Q: What does PBE0@PBE give for an ultrathin sheet of WMo2S4TeSe (strained -3% along both in-plane axes) (remark: doubtful)?
A: The electron affinity (EA) is 2.92 eV.

Task: estimate the DFT (PBEsol) result for an ultrathin sheet of hafnium disulfide.
Answer: electron affinity (EA) 5.19 eV

Q: What does DFT (PBEsol) give for an ultrathin sheet of WSSe (strained -1% along both in-plane axes) (remark: doubtful)?
A: The electron affinity (EA) is 3.99 eV.

Q: What does r2SCAN meta-GGA give for an ultrathin sheet of WMoS2Se2 (uniaxial strain εxx = +0.8%, x ∥ shortest lattice vector)?
A: The electron affinity (EA) is 4.16 eV.

Task: estimate the HSE06@PBE result for a sheet of Pt4SeS7 (+0.5% biaxial strain in its plane) (remark: doubtful).
Answer: electron affinity (EA) 4.44 eV

Task: estimate the PBE+D3 result for an ultrathin sheet of Al2SeS (strained +1.5% along both in-plane axes).
Answer: electron affinity (EA) 3.98 eV

Task: estimate the DFT (PBE) result for a sheet of W2Se3Te (+0.75% uniaxial strain in its plane, at right angles to a shortest lattice vector) (remark: doubtful).
Answer: electron affinity (EA) 3.81 eV

Task: estimate the DFT (PBE) result for an ultrathin sheet of lead(II) oxide (at the lattice parameters of SnO).
Answer: electron affinity (EA) 1.84 eV